DFT results

crystal & system & theory & remark & result \\
\hline
bare Ta(110) & C atom (in C6H14NSi; bonded to 3 H and C; one of 4 alike) of reacted SiH3(NiPr2) (split into C6H14NSi (on Ta) and 3 × H (on Ta)), coverage 0.81 per nm² & PBEsol ΔSCF on r²SCAN+rVV10 geometries & its lab check passed, but had no case like this; other products may be lower; the hole is probably overscreened in this small cell; a charge-transfer final state, so the main line may lie higher & C 1s binding energy (referenced to the Fermi level, calibrated to one measured line) 284.67 eV \\
N2 adsorbed on 4H-SiC(0001), with one H on each top Si atom & coverage 1.02 per nm², intact & r²SCAN+rVV10 & not checked against measurements & E$_{ad}$ (negative values indicate attraction to the surface) -0.07 eV \\